DFT results

r2SCAN gives NbMoAs2 (space group P-6m2) a near-Fermi-level density of states (DOS, window half-width ≈ 0.2 eV) of 0.653 states/eV per atom.
PBEsol gives ZrCrN2 (space group P4/mmm) a near-Fermi-level density of states (DOS, window half-width ≈ 0.2 eV) of 0.350 states/eV per atom, an average band velocity magnitude at E_F of 5.841 10⁵ m/s, a spin polarization around the Fermi energy of 15.49 % and a largest on-site spin moment of 2.540 μB.
SCAN gives rock-salt CaSe (space group Fm-3m) (+1.5% uniaxial strain along [110], other dimensions held) a harmonic average of the effective mass of holes over crystal directions of 0.432 mₑ, an elastic strain energy of 1.963 meV/atom and a uniaxial stress (+ tensile, − compressive) of 1.561 GPa.
PBEsol predicts that TlGaBi2 (space group P4/mmm) has a V/N of 27.6 Å³ per atom.
r2SCAN gives Hf2TiVO8 (space group Cm) (-1.5% uniaxial strain along [001]) a unit cell dimension a of 12.65 Å, a b lattice parameter of 3.867 Å, a c of 6.635 Å, a mass per unit volume of 6.208 g/cm^3, an average nearest-neighbor distance ⟨d_NN⟩ of 1.888 Å and a shortest center-to-vertex distance in the O coordination polyhedron of 1.666 Å.
HSE06@PBE predicts that W2MoO9 (space group Cmmm) (+1.5% uniaxial strain along [010]) has a calculated band gap of 1.81 eV.
PET-MAD-S 1.6 (machine-learned potential) predicts that Y2PICl2 (space group Pmmm) has a V/N of 29.3 Å³ per atom.
PET-MAD-S 1.6 (machine-learned potential) predicts that Sc3PTe7 (space group R3m) (at 4 GPa) has a V/N of 28.8 Å³ per atom.
PBE gives TaW2MoSe8 (space group P3m1) (remark: doubtful: it includes the strain energy of another functional's geometry) a formation energy of -0.62 eV atom⁻¹.
PBE+D3(BJ) gives wurtzite GaN a ⟨ε_∞⟩ of 5.980 and a n_∞ (orientational average) of 2.445. When it is measured, the electronic permittivity is 5.35 (wurtzite, high-frequency) and the refractive index is 2.4 (hexagonal).
MACE-MPA-0 (machine-learned potential) gives GaB6P7 (space group R3m) a stiffness matrix element C44 of 62.61 GPa.
LDA gives FeRhPdAl (space group Pmmm) (remark: not the ground state; doubtful: it includes the strain energy of another functional's geometry) a formation energy of -0.44 eV atom⁻¹.